crystal & space group & case & theory & result \\
\hline
Ga3Al3N4As2 & Pmm2 & +1% uniaxial strain along [010] & r²SCAN & lattice constant a 3.408 Å; lattice constant b 3.498 Å; lattice constant c 14.29 Å; density 4.836 g/cm³; mean distance to the nearest neighbour 2.033 Å; shortest distance from As to its first shell of neighbours 2.343 Å \\
TaMoSe2Te2 & P-6m2 & +2.4% biaxial strain in the (0001) plane & rev-vdW-DF2 & lattice constant a 3.545 Å; lattice constant c 13.37 Å; density 7.872 g/cm³; mean distance to the nearest neighbour 2.692 Å; shortest distance from Ta to its first shell of neighbours 2.784 Å; longest distance from Ta to its first shell of neighbours 2.784 Å \\
Sn3Sm2Eu3 & P6_3/mcm & - & PBE+U & lattice constant a 9.420 Å; lattice constant c 7.073 Å \\
Co4RuSi10 & C2/m & at 2 GPa & GGA-PBE & lattice constant a 12.17 Å; lattice constant b 3.798 Å; lattice constant c 9.171 Å; density 5.242 g/cm³; mean distance to the nearest neighbour 2.297 Å; shortest distance from Si to its first shell of neighbours 2.265 Å \\